We ran r2SCAN+rVV10 on a Zr atom (bonded to 4 N, and to 2 O of the surface) of intact adsorbed Zr(NMe2)4 on hydroxylated monoclinic ZrO2(-111), with 4.5 bridging OH per nm² (coverage 0.75 per nm²) (remark: a bond of the surface opens) and found that its d_min(Zr–N) is 2.07 angstrom, its length of the longest zirconium–nitrogen bond is 2.34 angstrom, its closest Zr–O contact distance to the surface is 2.19 angstrom, its longest adsorbate–surface Zr–O bond is 2.24 angstrom and its height z (z = 0 at the top heavy atom of the adsorbate-free surface) is 1.4 angstrom.
When a Zr atom (in C6H18N3Zr; bonded to 3 N, and to 2 O of the surface) of the adsorbed product of the step O-H* + Zr(NMe2)4 → O-Zr(NMe2)3* + HNMe2 on hydroxyl-covered m-HfO₂(1̄11) with terminal OH at 2.3/nm², bridging OH at 2.3/nm² and H₂O at 2.3/nm² (coverage 0.76 per nm²) is calculated with r2SCAN+rVV10 (remark: the product may have lower forms), the d_min(Zr–N) is 2.06 angstrom, the length of the longest zirconium–nitrogen bond is 2.19 angstrom, the closest Zr–O contact distance to the surface is 2.10 angstrom, the longest adsorbate–surface Zr–O bond is 2.24 angstrom and the height z (z = 0 at the top heavy atom of the adsorbate-free surface) is 0.8 angstrom.